DFT results

Within HSE06, interstitial Fe in β-Si3N4 [P63/m] (charge +2, spin 2, about Ci symmetry, nucleus: Si with 4 N at 1.72 to 1.78 Å, 3.47 Å from the atom with the most spin, mean of 2 alike, the 3rd highest in isotropic coupling's size of 3 such) is found to have a local spin population from Voronoi analysis of 0.002 electrons and a Nd↑ − Nd↓ in the atom's PAW sphere of 0.001 electrons.
Si-site C (C_Si) in NiSi2 [Fm-3m, No. 225] was studied in r²SCAN + defect scattering theory (remark: not checked against measurements; the real crystal may never be dilute in its defects), where its dρ_0/dc (c → 0) equals 5.33 μΩ cm per at.%.
Within r²SCAN+rVV10, an unsupported 8-cation-layer (101) slab cleaved from ferroelectric o-Hf0.5Zr0.5O2 (Pca21) (polar axis c, Hf and Zr in alternate planes, at -1.5% biaxial strain, bare, faces named by its polarization as cut) (remark: not checked against measurements; the film left that phase as it relaxed, and what it became depends on the search) is found to have an effective coordination number CN_eff for cation plane 7, starting from the surface with positive polarization charge of 6.0 and an effective coordination number CN_eff for cation plane 8, starting from the surface with positive polarization charge of 5.2.
Within r²SCAN ΔSCF on HSE06 geometries, a Si atom (bonded to 4 O at 1.56 to 1.67 Å; 4.1 Å from the defect's centre; 0.4 Å into the amorphous SiO2 from the interface) at interstitial O (charge 0; 1.3 Å into the amorphous SiO2 from the interface) in a stack of orthorhombic HfO2(100)/amorphous SiO2 stack (remark: atoms' shifts narrowly missed their lab check; one small model of the interface; the frozen core made Si's shifts 12% too large in test molecules) is found to have a ΔEB(Si 2p) referenced to the average line position inside the a-SiO2 layer without the defect of -0.12 eV.
An O atom (bonded to 1 Ga and 2 Zn; 2.51 Å from the defect) at an O vacancy (charge +2; the missing O was bonded to 2 In and 2 Zn; nearest metals Zn at 2.1 Å, In at 2.3 Å, In at 2.4 Å, Zn at 2.6 Å and Ga at 3.2 Å) in glassy InGaZnO4 was studied in LAK on r²SCAN geometries (remark: such values missed their lab check; a learned potential made the glass), where its nuclear quadrupole coupling constant C_Q of ¹⁷O equals 5.15 MHz.
an unsupported 4-cation-layer (111) slab cleaved from ferroelectric o-HfO2 (Pca21) (c-axis polarization, 1×2 surface periodicity, positive face gaining and negative face losing 1 O²⁻ per 90 Å²) was studied in r²SCAN on r²SCAN+rVV10 geometries (remark: not checked against measurements), where its surface energy σ (mean of both faces) equals 1.43 J/m², its ΔE vs. bulk monoclinic (P21/c) equals 562.3 meV per cation, its ΔE_bulk of the parent phase relative to the m-phase (P21/c) equals 61.7 meV per cation, its reaction energy ΔEr for placing charges on the bare slab's two surfaces (per pair, exothermic if negative) equals -0.410 eV and its vacuum level difference between the polar faces (positive minus negative) equals 0.36 eV.
The reaction Al* + F* + HBr(g) → AlBr* + HF(g) at a top Al atom (originally bonded to 3 F and 3 O) on fluorinated α-Al2O3(0001), θ(F) = 10.2 nm⁻² (reconstructed surface, 1.37 nm² cell) was studied in HSE06-D3(BJ)//r²SCAN+rVV10 (remark: not checked against measurements; the starting site has a lower form; the surface has many rebuilt forms, and lower ones may exist), where its ΔE of ligand uptake equals 0.06 eV.
a 3-atom Rh cluster on CH3-terminated Si(111), with one CH3 per top-layer Si atom (most stable structure located, not reacted with the substrate) was studied in PBEsol (remark: the same calculation in r2SCAN+rVV10 missed its lab check; may include a change of the surface itself; an atom lies within the surface; includes the cost of raising sunken adatoms to the surface), where its energy released per atom when isolated adatoms aggregate into the cluster (positive if exothermic) equals -2.53 eV.
Within transition-state theory on rev-vdW-DF2//r²SCAN+rVV10, the reaction Mo(PhEt)2 → C16H19Mo* + H* (by C-H scission, on the surface's metal atoms; Mo(PhEt)2 = bis(ethylbenzene)molybdenum) on bare TiN(100) (1.16 nm² cell, gas at 10 Pa) (remark: this method missed its lab check on sticking probabilities; a structure isn't fully relaxed; crowded by its periodic images) is found to have a log10 kr (reverse reaction, kr in s⁻¹) at 250 °C of 11.6 and a log10 of the reaction probability at 250 °C of -6.9.
Within RPBE//PBE0-D3(BJ), the gas-phase reaction Mo(PF3)6 → Mo(PF3)5 + PF3 (remark: the same calculation in ωB97M-V missed its lab check) is found to have a reaction enthalpy at 298 K of 108.9 kJ/mol.
R3m-phase InGaZnO4 doped on the In site at Zr/(Zr + In) = 11.1 at.% (1.4×10²¹ Zr atoms/cm³) (crystalline, Ga and Zn in distinct layers, ordered neutral dopants, lattice constants fixed at pristine r2SCAN values, SOC neglected) was studied in LAK on r²SCAN geometries (remark: not checked against measurements), where its centre of the Zr d level in the conduction band measured from the top of the valence band equals 4.66 eV, its E_min − E_VBM for the Zr d level in the conduction band equals 4.24 eV, its upper limit of the conduction-band Zr d level above the valence band maximum (VBM) equals 5.46 eV, its electron filling of the zirconium d level resonant with the conduction band equals 0.0 % and its Zr character of the Zr d level in the conduction band equals 60 %.
Within r²SCAN+rVV10, the reaction Si-O + HBr → Si-Br + H-O of one molecule with one Si-O bond in organosilicate glass (SiCOH) with CH2 as a quarter of its bridges (modelled as Si32C16O48H32) (at one 1.6 Å bond picked as typical, with the attacked Si bonded to 4 O, and the leaving O to 2 Si at an angle of 158° to the bond) (remark: the glass is a bond-switching model) is found to have a ZPE correction to the energy of the unreacted molecule next to the bond (relative to the free gas and bare glass) of 0.05 eV.
Within ωB97M-V//ωB97X-D3(BJ), gaseous FeI2 (name: iron diiodide) (remark: not checked against measurements) is found to have an electron affinity (adiabatic) of 2.51 eV.
HCO* → CH* + O* on Ru(0001) was studied in r²SCAN+rVV10//rev-vdW-DF2 (remark: not checked against measurements), where its reaction energy with each species adsorbed separately equals -1.51 eV.
Within rev-vdW-DF2, the reaction Si2H6* + Cl* → SiH3SiH2* + HCl* on Si-terminated tetragonal MoSi2(112) is found to have a Si-H separation at the saddle point for the dissociating bond of 1.79 Å, a transition-state H–Cl distance for the bond being formed of 1.69 Å, a rigid-slab imaginary frequency at the first-order saddle point, given as a positive number of 792 cm⁻¹, a q_ads(TS), net Bader charge of -0.40 e and a ZPE(TS) − ZPE(reactant state) of -0.10 eV.
Within optB88-vdW on rev-vdW-DF2 geometries, an ordered monolayer of the phosphonic acid C4H11O3P (R-PO(OH)2 → RPO3H* + ½ H2, R = butyl) on bare Au(111) surface (remark: not checked against measurements; without the herringbone reconstruction; a small difference, which magnifies errors) is found to have an incremental reaction energy per added molecule (3.43 → 3.92 nm⁻², negative if exothermic) of -0.7 eV and an incremental reaction energy per added molecule (3.92 → 4.58 nm⁻², negative if exothermic) of -1.3 eV.
CH3CHCH* → CH3CCH* + H* on Cu(111) was studied in RPBE//rev-vdW-DF2 (remark: not checked against measurements), where its reaction energy with each species adsorbed separately equals 0.27 eV.
CCHCHC* → CCHCC* + H* on Rh(211) was studied in rev-vdW-DF2, where its C-H separation at the saddle point for the dissociating bond equals 1.64 Å, its rigid-slab imaginary frequency at the first-order saddle point, given as a positive number equals 794 cm⁻¹, its q_ads(TS), net Bader charge equals -0.86 e and its ZPE(TS) − ZPE(reactant state) equals -0.21 eV.
Within RPBE on rescaled PBEsol geometries, (0001) cleavage with Ge replacing Co atoms at the fracture plane in Co [P63/mmc, No. 194] (1 Ge per 4 primitive in-plane unit cells (planar density 4.78 × 10¹⁴ cm⁻²), electrically neutral cell, fracture plane between layers initially 1.98 Å apart) (remark: not checked against measurements) is found to have a change in rigid work of separation per Ge atom relative to the pure crystal of -1.03 eV, a maximum traction under rigid separation (estimated at the PBEsol peak-traction opening) of 24.4 GPa and a relative change in peak traction with respect to the pure crystal, estimated at the PBEsol peak opening of -15.7 %.
the gas-phase reaction WF6 + HOSiH2OSiH2OH → W(OSiH2OSiH2OH)F5 + HF (path: proton relay through the neighboring OH; second reactant: a molecular model of a pair of neighbouring silanols; surface modeled: silica) was studied in ωB97X-D3(BJ), where its molar activation entropy from infinitely separated reactants along the singlet reaction path at 1 bar and 298 K equals -213.2 J/(mol K) and its zero-point energy correction to the activation enthalpy from separated reactants (singlet pathway) equals 4.5 kJ/mol.
Zr-doped wurtzite AlN with Zr on 6.25% of cation sites and charge-compensating vacancies on 2.08% of cation sites ((0001) growth plane, 0% biaxial strain, disorder represented by a single quasi-random Al44Zr3N48 supercell) was studied in r²SCAN+rVV10, where its mean Z*⊥(Al), perpendicular to c equals 2.57 e, its mean Z*∥(Al), parallel to c equals 2.73 e, its mean Z*⊥(Zr), perpendicular to c equals 3.72 e, its mean Z*∥(Zr), parallel to c equals 4.24 e, its mean Z*⊥(N), perpendicular to c equals -2.59 e and its mean Z*∥(N), parallel to c equals -2.77 e.
One NO molecule in densified SiO2 glass (at one supercell's bottleneck, ringed by 7 Si and 7 O atoms and centred 1.9 Å from the nearest atom of the empty host, with a closest N–O contact of 2.23 Å) was studied in r²SCAN+rVV10 (remark: the glass is a bond-switching model; the search can miss sites where the gas takes an electron or reacts; a lower path may be missing), where its hopping distance for the barrier crossing equals 4.7 Å, its largest net host-atom displacement for the hop across the barrier equals 0.3 Å, its barrier height of that single hop above the higher of its two minima, at coarser numerical settings equals 1.26 eV and its saddle-point energy of that single hop relative to its lower-energy endpoint (lower-precision settings) equals 1.69 eV.
The vacancy-B pair (Va_As–B_Ga) in zinc blende GaAs (charge +1, atom: Ga with 3 As at 2.50 to 2.62 Å and 1 Ga at 2.90 Å, 2.0 Å from the defect) was studied in HSE06 ΔSCF on r²SCAN geometries (remark: such values missed their lab check, which had only other elements; one k-point can split like atoms by about 0.3 eV), where its Ga 2p BE shift vs. pristine crystal equals 0.03 eV.
the gas-phase dissociation Ni(NH2)2 → Ni(NH2) + NH2 was studied in PBE0-D3(BJ)//ωB97X-D3(BJ) (remark: not checked against measurements), where its BDE at 0 K equals 3.33 eV.